Simulation summary

| Compound | Symmetry | System | Functional | Remark | Result |
|---|---|---|---|---|---|
| monoclinic Hf3Ti2S4Se6 | #8 | nanosheet, 1L | mBEEF | - | ionization potential 6.08 eV |
| trigonal Ta2W3Mo4 | #164 | - | DFT-PBEsol | doubtful | density of states within about 0.2 eV of the Fermi energy 0.372 states/eV per atom |